Compound & Symmetry & System & Method & Remark & Result \\
\hline
InCdSbS & R3m & (11-20) slab, 11.0 Å film & LDA & - & conduction band minimum below the vacuum level 4.42 eV \\
Sn2CuAuPd & - & thin film exposing the (11-20) face, about 9 Å thick (on the ordered crystal's own axes), with In for the outermost Sn & PBEsol & - & avg. NN distance rNN 2.664 angstrom; out-of-plane distance between the outermost atoms 7.346 angstrom; nearest-neighbour separation between a substitutional atom and the host film 2.647 angstrom \\
BiInTlLaSe4 & P2/m & - & rSCAN & - & direction-averaged hole mass mh (harmonic mean) 0.335 m0 \\
NbZrHf2N4 & R-3m & (11-20) slab, 6.3 Å film & r2SCAN+D3(BJ) & - & theoretical band gap Eg 0.00 eV \\
Ag2Al & P-62m & neutral Al-on-Ag antisite (12-fold site), 27-atom cell, Al-rich & HSE06 & doubtful: it includes the strain energy of another functional's geometry & defect formation enthalpy ΔHf 0.45 eV \\
SnZrSe4 & P2/m & two-dimensional structure, 1 layer & r2SCAN+D3(BJ) & - & near-Fermi-level density of states (DOS, window half-width ≈ 0.2 eV) 0.141 states/eV per atom \\
LaAg9Zn3 & P-1 & neutral Zn vacancy (next to 10 Ag), 26-atom cell, from the pure elements & HSE06 & doubtful: it includes the strain energy of another functional's geometry & defect formation enthalpy ΔHf 0.89 eV \\
Zn6Y2Ge3 & P-62m & (10-10) slab, 6.5 Å film & r2SCAN & - & workfunction 3.70 eV \\